Computed values

Task: estimate the DFT-r2SCAN result for S5Sc5Se [#12].
Answer: enthalpy of formation -2.2 eV/atom